DD-RSH-CAM predicts that Pb on Ce's site in ceria (CeO2) (Fm-3m) (remark: spin-orbit coupling matters here, and is left out; r2SCAN misplaces the host's 4f levels) has a (0/2+) CTL above the VBM of 1.82 eV, a (0/2+) CTL below the CBM of 3.31 eV, a (2-/0) CTL above the VBM of 2.45 eV and a (2-/0) CTL below the CBM of 2.68 eV.